## SrCo₂AsP [I4mm, tetragonal]
r2SCAN meta-GGA results
permittivity at 633 nm (ε1): 1.3
permittivity at 633 nm (ε2): 12

## TiNb2C2 [C2/c]
r2SCAN meta-GGA results
plasma frequency: 3.63 eV
rms Fermi velocity: 3.10 ×10⁵ m/s
resistivity times mean free path: 13.2 ×10⁻¹⁶ Ω m²
lowest plasma frequency: 2.55 eV
highest plasma frequency: 4.78 eV
resistivity times mean free path along best axis: 8.65 ×10⁻¹⁶ Ω m²

## Rb₄K₃F₈ [C2/m, monoclinic]
r2SCAN meta-GGA results
plasma frequency: 0.46 eV
rms Fermi velocity: 0.36 ×10⁵ m/s
resistivity times mean free path: 97.8 ×10⁻¹⁶ Ω m²
lowest plasma frequency: 0.37 eV
highest plasma frequency: 0.59 eV
resistivity times mean free path along best axis: 72.8 ×10⁻¹⁶ Ω m²

## Zr6Sb2N [C2/m]
r2SCAN meta-GGA results
elastic constant (C46): 14.7 GPa

## Y₃AgSn₃ [C2/m, monoclinic]
r2SCAN meta-GGA results
mean Bader basin volume (Y): 18.1 Å³
mean Bader basin volume (Ag): 24.2 Å³
mean Bader basin volume (Sn): 34.3 Å³

## Eu₂BiFeO₇ [Imma, orthorhombic]
r²SCAN+U results
electrons per atom (filled shells, Bi 6p): 1.1
band centre from the Fermi level (filled shells, Bi 6p): -5.39 eV
electrons per atom (filled shells, Fe 3d): 5.6
band centre from the Fermi level (filled shells, Fe 3d): -6.38 eV
electrons per atom (filled shells, O 2p): 4.9
band centre from the Fermi level (filled shells, O 2p): -3.27 eV

## Sr3Sn2As4 [P21/c], 119Sn Mössbauer spectrum
r²SCAN+rVV10 results
mean isomer shift against CaSnO3 or SnO2: 1.86 mm/s

## CaCu2Al10 [Fmmm]
r2SCAN meta-GGA results
states at the Fermi level per eV per atom of its element (Ca 3d): 0.26
states at the Fermi level per eV per atom of its element (Cu 3d): 0.083
states at the Fermi level per eV per atom of its element (Al 3p): 0.24

## Y₂AgAuS₄ [P6̄m2, hexagonal]
r²SCAN+rVV10 results
volume: 26.4 Å³ per atom

## SrAs₂O₆ [C2/c, monoclinic]
HSE06 hybrid DFT results
calculated band gap: 4.86 eV

## CsNa₂CrO₄ [I4̄2m, tetragonal]
r²SCAN+U shifted to the HSE06 gap results
refractive index at 589 nm (across c): 1.81
refractive index at 589 nm (along c): 1.79

## BaLaCuTeSe₂ [Pnma, orthorhombic]
r²SCAN+rVV10 results
energy above hull: 26 meV/atom
cohesive energy: 4.82 eV/atom
density: 6.20 g/cm³
formation energy with spin-orbit coupling: -1.734 eV/atom